Computed values

* La₃Pt₂Zn₄ [C2/m, no. 12], neutral Zn monovacancy (next to 1 Pt and 2 Zn), 27-atom cell: PBEsol density of states within about 0.4 eV of the Fermi energy 0.711 states/eV per atom
* Fe₄InTa [F-43m, no. 216], neutral N interstitial defect, 24-atom cell: HSE06 total magnetic moment per cell 36.03 Bohr magnetons, maximum site-projected spin moment 2.791 Bohr magnetons
* MgAl4O7 [C2/c], neutral Mg vacancy, 48-atom cell: revPBE0 calculated maximum gap around the Fermi energy 4.083 eV, calculated E_gap (HOMO-LUMO) 2.353 eV, total magnetic moment per cell 2 Bohr magnetons, maximum site-projected spin moment 0.750 Bohr magnetons
* Bi₄Sb₂SeTe₈ [P3m1, no. 156], neutral Bi monovacancy (site 2 of 4), 45-atom cell, from the pure elements: r2SCAN+D3(BJ) ΔE_f 2.5 eV
* Pt3Cu [Cmmm], neutral Cu-on-Pt antisite (next to 4 Cu and 8 Pt), 32-atom cell, Cu-rich: r²SCAN ΔE_f -0.2 eV
* GaRu₃Ti₂(101) slab [P4/mmm, no. 123], 11.5 Å film: HSE12s density of states within about 0.2 eV of the Fermi energy 0.344 states/eV per atom
* Ba₅Ca₄Sr₄ [P-1, no. 2]: optB88-vdW density of states within about 0.4 eV of the Fermi energy 1.445 states/eV per atom
* BaBiLi(100) slab [P4/nmm, no. 129], 7.5 Å film: PET-OMAD-S (machine-learned potential) E_surf 0.6 J/m2
* HgTe₂Zn(010) slab [Pna2₁, no. 33], 8.9 Å film: PBEsol E_surf 0.2 J/m2
* Mg₈SiSn₃, (111) film, about 12 Å thick: r²SCAN electron affinity χ 2.8 eV
* Pb₄S₅Se₂Sn₃ [Cm, no. 8], neutral S-on-Pb antisite defect (site 1 of 4), 42-atom cell, from the pure elements: r2SCAN+SOC (remark: doubtful: it includes the strain energy of another functional's geometry) ΔE_f 1.8 eV
* MnFePtNi [Imm2]: r²SCAN density of states within about 0.4 eV of the Fermi energy 0.970 states/eV per atom, maximum site-projected spin moment 3.556 Bohr magnetons
* Hf₂RuZn(110) slab [P4/mmm, no. 123], 11.4 Å film: HSE06 density of states within about 0.2 eV of the Fermi energy 0.380 states/eV per atom
* NiAs-type AlP [P63/mmc], neutral H interstitial, 48-atom cell, P-rich: r²SCAN ΔE_f 0.9 eV
* RuSb₂Sr(100) slab [P4/nmm, no. 129], 8.7 Å film: r²SCAN vacuum work function 3.9 eV
* GeS₃Sn₂, sheet: r²SCAN heat of formation -0.4 eV per atom
* AlB2-type ZrB2 [P6/mmm], Au substituting for Zr, 1 in 8: HSE06 density of states within about 0.4 eV of the Fermi energy 0.131 states/eV per atom
* Al₃Ca₂MgZn₄ [P-4m2, no. 115], neutral Zn monovacancy (site 2 of 3), 30-atom cell: HSE06 density of states within about 0.4 eV of the Fermi energy 0.380 states/eV per atom
* Bi₄GeS₇ [Cm, no. 8]: HSE06 calculated maximum gap around the Fermi energy 1.319 eV, calculated E_gap (HOMO-LUMO) 1.319 eV
* Zr4AuN3 [P63/mmc], neutral Au vacancy, 48-atom cell, from the pure elements: HSE06 (remark: doubtful: it includes the strain energy of another functional's geometry) ΔE_f 2.0 eV
* Br₂LuS₂Sc [Pmm2, no. 25]: MACE-MPA-0+D3(BJ) (machine-learned potential) wavenumber of the lowest-lying optical phonon at the Brillouin zone centre (negative if imaginary) 62.18 cm⁻¹
* Cs2AgPbBr6 [I4/m]: PBEsol heat of formation -1.2 eV per atom
* Ag₂Nb₃ [I4/mmm, no. 139]: PET-MAD-S 1.6 (machine-learned potential) wavenumber of the lowest-lying optical phonon at the Brillouin zone centre (negative if imaginary) 102.7 cm⁻¹
* HfIn₂ [P4/mmm, no. 123], Ge substituting for In, 1 in 16: rMS-RPBEl density of states within about 0.4 eV of the Fermi energy 0.659 states/eV per atom